Simulation summary

Within r2SCAN meta-GGA, CaPdP<sub>2</sub>O<sub>7</sub> (Imma) (at a temperature of 300 K) is found to have an a-axis κ<sub>ph</sub> within one 100 nm crystallite of 3.2 W m⁻¹ K⁻¹, a b-axis lattice thermal conductivity of a single 100 nm grain of 2.5 W m⁻¹ K⁻¹ and an intragranular κ<sub>lat</sub> along the c axis (grain size 100 nm) of 3.0 W m⁻¹ K⁻¹.
BaLa<sub>4</sub>Cu<sub>4</sub>FeO<sub>13</sub> (P4/m) was studied in r2SCAN+U, where its centroid of the Ba-projected phonon DOS equals 90 cm^-1, its centroid of the La-projected phonon DOS equals 121 cm^-1, its centroid of the Cu-projected phonon DOS equals 233 cm^-1, its centroid of the Fe-projected phonon DOS equals 270 cm^-1 and its centroid of the O-projected phonon DOS equals 353 cm^-1.
Within r2SCAN meta-GGA, La2Te4O11 (C2/c) is found to have a calculated bandgap energy of 3.87 eV.
Within HSE06 with spin–orbit coupling, MgIn<sub>2</sub>Te<sub>4</sub> (I-4) is found to have an intrinsic carrier conc. (T = 900 K) of 8e+14 per cm³.
Within r2SCAN meta-GGA, DyPdPb (P-62m) is found to have a dν/dP of the highest-wavenumber mode of 3.4 cm-1/GPa, a mode gamma of the highest-energy phonon of 2.20, a lowest mode Grüneisen constant from 50 cm-1 upwards of 1.5 and a volumetric elastic modulus of 93 GPa.
monoclinic Na3GdBr6 (sodium gadolinium bromide) (No. 14) was studied in r2SCAN+rVV10, where its magnetic moment equals 0.70 μ_B/atom.
Within r2SCAN+rVV10, Ca<sub>2</sub>LaInSe<sub>4</sub> (P2/m) is found to have a centroid of the Ca-projected phonon DOS of 164 cm^-1, a centroid of the La-projected phonon DOS of 102 cm^-1, a centroid of the In-projected phonon DOS of 73 cm^-1 and a centroid of the Se-projected phonon DOS of 115 cm^-1.
Hole carriers in erlichmanite (OsS<sub>2</sub>) was studied in r2SCAN with spin–orbit coupling (remark: The undoped crystal's own electrons and holes change the coefficient by 10 μV/K or more up to 10²⁰ per cm³ at 300 K, up to 10²¹ at 600 K and up to 10²¹ at 900 K, and the second set's often at heavier doping and lower temperature too. Those values, of which some even have their sign reversed, hang on the gap, and on giving electrons and holes the same relaxation time. r2SCAN usually makes a gap too narrow. HSE06 gives these bands a gap of 0.67 eV), where its maximum power factor divided by relaxation time at room temperature equals 17 ×10¹⁰ W/(m K² s), its maximum power factor divided by relaxation time at 600 K equals 31 ×10¹⁰ W/(m K² s) and its maximum power factor divided by relaxation time at 900 K equals 24 ×10¹⁰ W/(m K² s).